| Formula | Symmetry | Theory | Result |
|---|---|---|---|
| Zr3Co2Ru | Cmmm | r²SCAN | lightness (L*) 76; a* coordinate in CIELAB color space 0.00; b* (CIELAB color) -2; chroma in the CIE L*a*b* colour space 2 |
| Ti2Pd9Sn | P4/mmm | r²SCAN | optical absorption per unit volume of a small spherical particle in water between 400 and 700 nm 9.3 μm²/μm³; optical absorption per unit volume of a small spherical particle in water between 700 and 1350 nm 2.3 μm²/μm³ |
| Cu2CdGeSe4 | Pmn21 | r²SCAN | ⟨q_Bader⟩(Cu) 0.43 e; ⟨q_Bader⟩(Cd) 0.81 e; ⟨q_Bader⟩(Ge) 0.97 e; ⟨q_Bader⟩(Se) -0.66 e |
| Ag2AuBi | P4/mmm | r²SCAN | lightness (L*) 85; a* coordinate in CIELAB color space 0.00; b* (CIELAB color) 6; chroma in the CIE L*a*b* colour space 6 |